First-principles data

Task: estimate the r²SCAN+rVV10 result for nickel diselenide [P-3m1].
Answer: net magnetization 0.00 μ_B/atom

Task: estimate the r²SCAN+rVV10 result for Cu2 I4 Zn1 [I-42m].
Answer: net magnetization 0.00 μ_B/atom

Task: estimate the DFT (r2SCAN) result for scheelite-type scandium(III) phosphate.
Answer: net magnetization 0.00 μ_B/atom

Task: estimate the DFT (r2SCAN) result for Hg2 I1 Li1 S2 [Cmc21].
Answer: net magnetization 0.00 μ_B/atom

Task: estimate the DFT (r2SCAN) result for B4 Y1 Zr1 [P6/mmm].
Answer: net magnetization 0.00 μ_B/atom

Task: estimate the r²SCAN+rVV10 result for Ge1 Pr2 Rh3 [R-3m] (remark: 4f moments left out).
Answer: net magnetization 0.00 μ_B/atom

Task: estimate the DFT (r2SCAN) result for thallium monofluoride-I [P4/nmm].
Answer: net magnetization 0.00 μ_B/atom

Q: What does DFT (r2SCAN) give for Ca1 In2 Sn1 [P4/mmm]?
A: The net magnetization is 0.00 μ_B/atom.

Task: estimate the optB86b-vdW result for F2 H2 Mg1 Sr1 [Cmc21].
Answer: net magnetization 0.00 μ_B/atom

Q: What does r²SCAN+rVV10 give for Br4 Ga2 Hg3 S2 [P-1]?
A: The net magnetization is 0.00 μ_B/atom.

Q: What does DFT (r2SCAN) give for Al1 La7 [P4/mmm]?
A: The net magnetization is 0.00 μ_B/atom.

Task: estimate the DFT (r2SCAN) result for Mg4 Sr1 Zn1 [Cmcm].
Answer: net magnetization 0.00 μ_B/atom

Q: What does r²SCAN+rVV10 give for Ag2 Au2 Ba1 Sb2 [R-3m]?
A: The net magnetization is 0.00 μ_B/atom.

Task: estimate the DFT (r2SCAN) result for S2 Zr3 [P-62m].
Answer: net magnetization 0.00 μ_B/atom

Q: What does DFT (r2SCAN) give for Nb22Cd5C22 [I4/mmm]?
A: The net magnetization is 0.00 μ_B/atom.

Task: estimate the HSE06+D3 result for copper monoiodide [C2/m].
Answer: net magnetization 0.00 μ_B/atom

Task: estimate the DFT (r2SCAN) result for Ga1 Zr3 [I-42m].
Answer: net magnetization 0.00 μ_B/atom

Task: estimate the DFT (r2SCAN) result for La1 Os1 Si1 [P213].
Answer: net magnetization 0.00 μ_B/atom

Task: estimate the r²SCAN+rVV10 result for Cl4 Cu1 Eu1 [Fddd].
Answer: net magnetization 1.00 μ_B/atom

Task: estimate the DFT (r2SCAN) result for Sr2YbPt2 [P-3m1].
Answer: net magnetization 0.00 μ_B/atom

Task: estimate the DFT (r2SCAN) result for Ba1 Ir1 Sn3 [I4mm].
Answer: net magnetization 0.00 μ_B/atom

Task: estimate the DFT (r2SCAN) result for Bi2 Ru1 Ti3 Zr3 [P-62m].
Answer: net magnetization 0.00 μ_B/atom

Q: What does DFT (r2SCAN) give for NbBe12 [I4/mmm]?
A: The net magnetization is 0.00 μ_B/atom.

Q: What does r²SCAN+U give for ZnCr2O4 [Fd-3m]?
A: The net magnetization is 0.00 μ_B/atom.

Q: What does DFT (PBE) give for Au2 Ba1 Bi2 [P21/m]?
A: The net magnetization is 0.00 μ_B/atom.

Task: estimate the DFT (r2SCAN) result for Li2 Lu1 O4 Tl1 [P21/m].
Answer: net magnetization 0.00 μ_B/atom

Q: What does DFT (r2SCAN) give for Ca2 Mg6 N6 Sr1 [P-3m1]?
A: The net magnetization is 0.00 μ_B/atom.

Q: What does DFT (r2SCAN) give for Ni2H3 [P-3m1]?
A: The net magnetization is 0.00 μ_B/atom.

Q: What does DFT (r2SCAN) give for Au1 Li1 Sn1 [F-43m]?
A: The net magnetization is 0.00 μ_B/atom.

Task: estimate the DFT (r2SCAN) result for LaRhSi2B [I4mm].
Answer: net magnetization 0.00 μ_B/atom

Q: What does DFT (r2SCAN) give for Cd1 Li3 Sb3 Zn2 [Imm2]?
A: The net magnetization is 0.00 μ_B/atom.

Task: estimate the DFT (r2SCAN) result for Al2 Au2 Li1 [P-3m1].
Answer: net magnetization 0.00 μ_B/atom